Simulation summary

| formula | symmetry | system | functional | remark | result |
|---|---|---|---|---|---|
| GaPd6Te | P4/mmm, tetragonal | - | HSE06 hybrid DFT | - | lowest optical phonon at the zone centre (negative if imaginary) 43.17 cm⁻¹ |
| C14H10Br4FeS9 | P-1 | at 4 GPa | r2SCAN+D3(BJ) | - | lowest optical phonon at the zone centre (negative if imaginary) 32.23 cm⁻¹ |
| K3AlF6 | R-3, rhombohedral | - | PET-MAD-S 1.6+D3(BJ) (machine-learned potential) | - | lowest optical phonon at the zone centre (negative if imaginary) 43.53 cm⁻¹ |
| CsSnSb | P63mc | - | MACE-MPA-0 (machine-learned potential) | - | lowest optical phonon at the zone centre (negative if imaginary) 26.85 cm⁻¹ |
| In3LaAs2 | P-3m1 | - | PET-MAD-S 1.6 (machine-learned potential) | - | lowest optical phonon at the zone centre (negative if imaginary) 37.06 cm⁻¹ |
| YGaO3 | Pm-3m, cubic | - | DFT (PBEsol) | - | lowest optical phonon at the zone centre (negative if imaginary) -164.6 cm⁻¹; mean electronic relative permittivity 5.034; long-wavelength refractive index (mean over directions) 2.244; birefringence (extraordinary less ordinary index) 0.000 |
| NaLiZnSe2 | P3m1, trigonal | - | DFT (PBEsol) | - | lowest optical phonon at the zone centre (negative if imaginary) 75.31 cm⁻¹ |
| CdInBiTe | R3m | - | DFT-LDA | - | lowest optical phonon at the zone centre (negative if imaginary) 24.61 cm⁻¹ |
| BeTiIrGa | F-43m, cubic | - | PET-OMAD-S (machine-learned potential) | - | lowest optical phonon at the zone centre (negative if imaginary) 154.9 cm⁻¹ |
| alpha-As | - | -2% uniaxial strain along [1-100] | rVV10 | - | lowest optical phonon at the zone centre (negative if imaginary) 179.7 cm⁻¹ |
| Mn4NbGa3 | I4/mmm | - | PET-OMat-S (machine-learned potential) | - | lowest optical phonon at the zone centre (negative if imaginary) 113.1 cm⁻¹ |
| CO2 | Pbcn, orthorhombic | at 4.5 GPa | rVV10 | - | lowest optical phonon at the zone centre (negative if imaginary) -41.40 cm⁻¹ |
| Ru5Ga3 | Cmmm | - | MACE-MPA-0 (machine-learned potential) | - | lowest optical phonon at the zone centre (negative if imaginary) -34.17 cm⁻¹ |
| YScTl2Se4 | P2/m, monoclinic | - | PET-OMAD-S (machine-learned potential) | - | lowest optical phonon at the zone centre (negative if imaginary) 29.13 cm⁻¹ |
| Pd2Ag2Sn3 | Amm2, orthorhombic | - | PET-OMat-S (machine-learned potential) | - | lowest optical phonon at the zone centre (negative if imaginary) 23.67 cm⁻¹ |
| Ag2HgSiSTe3 | Cm | - | r2SCAN meta-GGA | - | lowest optical phonon at the zone centre (negative if imaginary) 22.94 cm⁻¹ |
| LiCd2GaSe4 | I-4, tetragonal | - | MACE-MPA-0 (machine-learned potential) | - | lowest optical phonon at the zone centre (negative if imaginary) 48.76 cm⁻¹ |
| ZrGeO4 | Cmmm | - | DFT (PBEsol) | - | lowest optical phonon at the zone centre (negative if imaginary) 122.8 cm⁻¹; mean electronic relative permittivity 4.937; long-wavelength refractive index (mean over directions) 2.222 |
| CaMg2BN3 | I4/mmm, tetragonal | - | PET-OMAD-S (machine-learned potential) | - | lowest optical phonon at the zone centre (negative if imaginary) 127.7 cm⁻¹ |
| Cu3AsTe4 | Pmn2_1, orthorhombic | - | PET-MAD-S 1.6 (machine-learned potential) | - | lowest optical phonon at the zone centre (negative if imaginary) 39.46 cm⁻¹ |
| C7H12Cl6N6O6 | C2, monoclinic | at 2 GPa | r2SCAN+D3(BJ) | - | lowest optical phonon at the zone centre (negative if imaginary) 54.18 cm⁻¹ |
| Cu3BiO4 | I-42m | - | MACE-MPA-0 (machine-learned potential) | - | lowest optical phonon at the zone centre (negative if imaginary) -83.23 cm⁻¹ |
| Ag3TlHfS4 | P-43m, cubic | - | DFT (PBEsol) | - | lowest optical phonon at the zone centre (negative if imaginary) 41.78 cm⁻¹; mean electronic relative permittivity 5.966; long-wavelength refractive index (mean over directions) 2.442; birefringence (extraordinary less ordinary index) 0.000 |
| V5CuFe4 | P4/mmm | - | r2SCAN meta-GGA | doubtful: it relaxed to a cell whose proportions differ from the given one's by over 8% | lowest optical phonon at the zone centre (negative if imaginary) 83.73 cm⁻¹ |
| CsZnBi | P4/nmm, tetragonal | - | DFT (PBEsol) | - | lowest optical phonon at the zone centre (negative if imaginary) 32.01 cm⁻¹ |
| YScGe2O7 | C2 | - | MACE-MPA-0+D3(BJ) (machine-learned potential) | - | lowest optical phonon at the zone centre (negative if imaginary) 86.34 cm⁻¹ |
| HgZn6S7 | R3m, rhombohedral | - | Stillinger-Weber (force field) | - | lowest optical phonon at the zone centre (negative if imaginary) 28.83 cm⁻¹ |
| Au4InSn2Sb | I4/mmm | - | DFT (PBEsol) | - | lowest optical phonon at the zone centre (negative if imaginary) 21.13 cm⁻¹ |
| Mn2Mo | C2/m | - | SevenNet-l3i5 (machine-learned potential) | - | lowest optical phonon at the zone centre (negative if imaginary) 73.55 cm⁻¹ |
| Ru3Co3Pt2Ni2 | P4mm, tetragonal | - | MACE-MPA-0 (machine-learned potential) | - | lowest optical phonon at the zone centre (negative if imaginary) 55.15 cm⁻¹ |
| Ni5Co2SiGe3 | P3m1, trigonal | - | MACE-MPA-0 (machine-learned potential) | - | lowest optical phonon at the zone centre (negative if imaginary) 46.39 cm⁻¹ |
| UIr3B2 | P6/mmm, hexagonal | - | DFT-LDA | - | lowest optical phonon at the zone centre (negative if imaginary) 75.89 cm⁻¹ |